DFT results

Calculations on tetragonal Mg₅Au₄Al₄ in I4/m with r2SCAN meta-GGA yield a Fermi-level DOS projected onto Au 5d orbitals (per eV per Au atom) of 0.061 and a Fermi-level DOS projected onto Al 3p orbitals (per eV per Al atom) of 0.35.